Simulation summary

Task: estimate the HISS result for interstitial hydrogen in amorphous gallium tin oxide (Ga:Sn = 1:1) (remark: a learned potential made the glass; not checked against measurements; some of its traps are shallow in r2SCAN, and may ionise in a larger cell).
Answer: σ of ε(+1/-1) over sites 0.17 eV and SD of the (+1/-1) CTL over sites, with any downhill hop taken in both charge states 0.19 eV